Calculated properties

[HSE06 hybrid DFT] LiZrPdGa (space group P-43m), on the lattice of LiZrPdAl: DOS near EF (about ±0.4 eV) = 0.190 states/eV per atom
[HSE06 hybrid DFT] SbCr2AlO6 (space group #146): calculated band gap Eg = 2.63 eV
[GGA-PBEsol] Co4PtFe4 (space group I4/mmm): average volume per atom = 11.4 A^3/atom
[DFT-LDA] ReW3S4Se4 (space group #44): DOS near EF (about ±0.4 eV) = 0.206 states/eV per atom
[r2SCAN meta-GGA] GaAl5P5As (space group #156): E_f = -0.69 eV/atom
[GGA-PBEsol] PbGe2Si5 (space group #25), +2.4% uniaxial deformation along [001]: calculated band gap Eg = 0.00 eV
[r2SCAN meta-GGA] Li2ZnTi3O8 (space group P213), +0.8% biaxial strain in the (001) plane: average volume per atom = 10.5 A^3/atom
[r2SCAN meta-GGA] Hf2CN4 (space group #164), +1% (0001) biaxial strain: average volume per atom = 12.5 A^3/atom